r²SCAN predicts that orthorhombic YHf4Bi (Cmcm) has a ΔEf of -0.31 eV per atom.